DFT results

At the r2SCAN meta-GGA level, ordered Mg0.5Hg0.5Te in C2/c shows an a-axis lattice constant of 7.552 Å, a b lattice parameter of 5.017 Å and a length of lattice vector c of 14.16 Å.
According to GGA-PBEsol, substitutional Al on the Hg site (Al_Hg) in CuHgF5 in P-1 (1 in 4) has an a-axis lattice constant of 3.677 Å, a b lattice parameter of 5.211 Å, a length of lattice vector c of 5.308 Å, a ⟨d⟩ from the doped site to its 6 NNs of 1.835 Å and a volume change per atom of -6.075 %.